Calculated properties

With r2SCAN+rVV10, we obtain for the band of the B-O stretch of O bonded to B and Si (mixed with the symmetric B-O stretch of OH bonded to B; one mode per cell) at the reacting site before the step B-O-H* + HfCl4 → B-O-HfCl3* + HCl (earlier: BCl3 binds at O-H and loses Cl as HCl, then H2O replaces the grafted group's Cl with OH, releasing HCl (twice)) on hydroxylated (101) face of α-cristobalite SiO2 with 4.9 OH nm⁻² present as single silanols (A_cell = 1.6 nm²) (remark: not checked against measurements) an absolute IR intensity A per cell (E-field perpendicular to the surface) of 240 km/mol.